Computed values

When an O atom (bonded to 1 In, 2 Ga and 1 Zn at 1.88 to 2.23 Å) in amorphous In-Ga-Zn oxide (In:Ga:Zn = 1:3:6) (defect-free, quenched sample 6) is calculated with r2SCAN with semicore states (remark: such values missed their lab check; a learned potential made the glass), the ¹⁷O quadrupolar coupling constant C_Q is -1.63 MHz. We ran r2SCAN with half a core hole on an O atom (neighbours In at 2.19 Å (which has 5 O), In at 2.22 Å (5 O), In at 2.23 Å (5 O), In at 2.44 Å (6 O)) in amorphous indium zinc oxide with an atomic In:Zn ratio of 5:1 (undefected host, quenched structure no. 4, broadening width 1 eV, energies corrected to reproduce the experimental peak in ZnO) (remark: not checked against measurements; a learned potential made the glass) and found that its O K-edge XAS cross section at the maximum of the sole peak is 1.36 Mb. When a Sr-for-In substitution in Al7InN8 (Cm) (chemically ordered alloy, elemental reservoirs (Δμi = 0 for all species)) is calculated with HSE06 (remark: not checked against measurements), the formation energy with the Fermi level at midgap is 1.93 eV, the q minimizing the formation energy E_f(q) at EF = Eg/2 above the VBM is -1 e, the defect formation energy of the +1 charge state for EF at the valence band edge is 1.98 eV, the defect formation energy of the 0 charge state for EF at the valence band edge is 2.72 eV and the defect formation energy of the -1 charge state for EF at the valence band edge is 4.20 eV. We ran binary-encounter-Bethe (BEB) theory on Hartree-Fock orbitals with an ωB97M-V threshold on gaseous GeI (name: iodogermylidyne radical) (remark: this method missed its lab check) and found that its maximum total electron ionization cross section σ_max is 9.80 Å². We ran r2SCAN-D4/SMD//B3LYP-D4 on the breaking of the Si–O bond by aqueous H3PO4 plus H3O⁺ in a Si(NH2)(OH)2-OSiH3 cluster representing silicon oxynitride (explicit solvation by 3 extra waters, 1 molar etchant in preassociated form, associative channel) (remark: this method missed its lab check) and found that its relative Gibbs energy of the post-reaction complex (25 °C, separated reactants as zero) is -1.9 kJ/mol. We ran LAK on r2SCAN geometries on an O atom (bonded to 1 Ga and 3 Zn at 1.86 to 2.16 Å) in amorphous gallium zinc oxide with an atomic Ga:Zn ratio of 1:1 (defect-free, melt-quenched sample 7) (remark: such values missed their lab check; a learned potential made the glass) and found that its ¹⁷O quadrupolar coupling constant C_Q is -3.01 MHz. We ran r2SCAN+rVV10 on one Si atom on free-standing graphene with a divacancy rebuilt as three pentagons and three heptagons (at the saddle point for passage through the sheet) (remark: bonds of the sheet break open) and found that its highest harmonic normal-mode frequency of the guest with all host atoms fixed is 446 cm⁻¹, its frozen-sheet ν̃_harm of the 2nd highest guest mode is 349 cm⁻¹ and its 3rd largest harmonic wavenumber from the guest-only partial Hessian (sheet fixed) is 191 cm⁻¹. We ran transition-state theory on r2SCAN+rVV10 on one H2O molecule in amorphous Na2Si2O5 (at one cell's bottleneck, in a ring of 1 Na, 6 Si and 7 O atoms, centred 1.18 Å from the nearest atom of the undisturbed glass, closest contact H to O 1.43 Å) (remark: not checked against measurements; a learned potential made the glass; bonds of the glass change; may hold only below about 10^-8 Pa; for the intact gas, which may also react with the glass; one of the path's saddles is unconfirmed, so the barrier may be too low; a lower path may be missing; uncertain by an order of magnitude or more; a real film may be far more permeable) and found that its log10 P at 25 °C for that cell (dilute-gas permeability P in mol/(m·s·Pa)) is -19.3.